First-principles data

Formula	Space group	Case	Method	Remark	Result
SrPt₂As₂	P4/nmm	(001) in-plane biaxial strain of +3%	MACE-MPA-0 (machine-learned potential)	-	mean atomic volume 21.0 Å³ per atom
NiTe	P6₃/mmc	lattice parameters set to TiTe values	GGA-PBE	doubtful	electronic DOS in a window of about ±0.2 eV centered on the Fermi energy 1.041 states/eV per atom; avg. Fermi velocity vF 3.433 10⁵ m/s